Simulation summary

compound, system, method, remark, result
"solid Cu2(C8H18Si2)2(C2O4) (C8H18Si2 has SMILES C[Si](C)(C)C#C[Si](C)(C)C, C2O4 has SMILES O=C([O-])C(=O)[O-])", "molecular crystal, space group C2/c, 2 formula units per primitive cell", r2SCAN+rVV10//rev-vdW-DF2, the same calculation in rev-vdW-DF2 missed its lab check on differences between like compounds, "static energy of sublimation ΔE_sub, phonons and molecular vibrations excluded 186.0 kJ mol⁻¹; enthalpy of sublimation at 298 K, estimated as the static sublimation energy minus 2RT 181.0 kJ mol⁻¹"
solid Zr(C5Me5)(BH4)3, "molecular solid, P-1, 2 f.u. per primitive cell", PBE0-D4//rev-vdW-DF2, the same calculation in rev-vdW-DF2 missed its lab check on differences between like compounds, "static energy of sublimation ΔE_sub, phonons and molecular vibrations excluded 89.8 kJ mol⁻¹; enthalpy of sublimation at 298 K, estimated as the static sublimation energy minus 2RT 84.8 kJ mol⁻¹; D4 London dispersion contribution to the sublimation energy (no vibrations) 90.3 kJ mol⁻¹"